Computed values

monoclinic BaCaGeS4 (space group P21/m) was studied in r²SCAN+rVV10, where its mean atomic volume equals 25.1 A^3/atom.
Within r²SCAN+rVV10, triclinic Si3CCl8 (space group P-1) is found to have a mean atomic volume of 24.2 A^3/atom.
Within DFT-r2SCAN, tetragonal NiRhPtAl (space group I-4m2) is found to have a modulus of the Ni atomic spin moment with SO coupling of 0.99 μB, a modulus of the Rh atomic spin moment with SO coupling of 0.39 μB, a modulus of the Pt atomic spin moment with SO coupling of 0.17 μB and a net μ_spin (SOC) of 1.46 μB per formula unit.
Within DFT-HSE06, ZnFe2(SeO3)4 (space group Pc) is found to have a largest unsigned sphere-projected magnetic moment among iron sites of 4.04 μB and a largest unsigned sphere-projected magnetic moment among oxygen sites of 0.11 μB.